With r²SCAN, we obtain for CaGa2In2Ti2 (Imm2) a calculated band-gap energy of 0.0 eV.
With r2SCAN+SOC, we obtain for the Si2TaZr2 (1 0 0) surface (P4/mbm) (17.1 Å thick) a mean density of states in a window of roughly ±0.2 eV centred on EF of 0.645 states/eV per atom.